SrRuO3/t-BaTiO3 (P4mm)/SrRuO3 (001) junction with RuO2-terminated electrodes at zero bias (short circuit), 17 cation planes thick, ending in BaO, cubic perovskite SrRuO3 strained to fit the film, abrupt single-domain model, with La in place of all the outermost cations at its top interface, polarized away from the top interface, at the interface that the polarization points away from
functional: r²SCAN+rVV10
remark: not checked against measurements
film–electrode spacing, measured from the outermost cations to the first electrode plane: 1.77 Å
rumpling of the electrode's first atomic plane: 0.20 Å
net charge of the nearer electrode half by Bader partitioning, normalised to interface area: -3.67 e/nm²
mean O Bader charge (outermost O sites of the film): -1.21 e
maximum protrusion of film oxygen beyond the film's outermost cations: -0.09 Å

polar Pca2_1 Hf0.5Zr0.5O2(001) slab between the (110) faces of two molybdenum electrodes shorted together, 8 cation planes thick, ordered alloy, bcc Mo strained to fit the film, abrupt single-domain model, polarization counted from cubic fluorite, with 1/6 O added for each outermost cation at its top interface, polarized away from the top interface, at the interface that the polarization points away from
functional: r²SCAN+rVV10
remark: not checked against measurements
film–electrode spacing, measured from the outermost cations to the first electrode plane: 2.87 Å
rumpling of the electrode's first atomic plane: 0.28 Å
net charge of the nearer electrode half by Bader partitioning, normalised to interface area: 4.37 e/nm²
mean O Bader charge (outermost O sites of the film): -1.23 e
maximum protrusion of film oxygen beyond the film's outermost cations: 1.67 Å